Within DFT (r2SCAN), a F_O-Zn_Al pair in alpha-Al2O3 (in the q = 0 charge state) is found to have a Bader charge of O (mean over 3 atoms 2.1 Å from the defect's centre) of -1.60 e, a Bader charge of O (one atom 2.2 Å from the defect's centre) of -1.63 e, a Bader charge of Al (one atom 2.2 Å from the defect's centre) of 2.53 e, a Bader charge of Al (one atom 2.3 Å from the defect's centre) of 2.52 e, a Bader charge of O (one atom 2.7 Å from the defect's centre) of -1.68 e and a Bader charge of Al (one atom 2.8 Å from the defect's centre) of 2.53 e.

Within DFT (r2SCAN), the Ni_i defect in m-HfO2 (in the q = +2 charge state) is found to have a Bader charge of O (one atom 3.4 Å from the defect's centre) of -1.36 e and a Bader charge of O (mean over 2 atoms 4.1 Å from the defect's centre) of -1.34 e.

Within r2SCAN on r2SCAN+rVV10 geometries, a surface O atom (bonded to Si, and to Al of the adsorbate; 0.1 Å below the adsorbate-free surface's top heavy atom) beside reacted AlEt3 (split into C4H10Al (on O) and C2H5 (on Si)) on amorphous SiO2 with a surface OH density of 4.1 nm⁻² (at a coverage of 0.69/nm²) (remark: one small patch, and a learned potential made the glass; the surface is metastable, as it has a lower form; other products may be lower) is found to have a Bader charge of O (ground state) of -1.63 e and a Bader charge of O (with the core hole, counting its charge) of -0.90 e.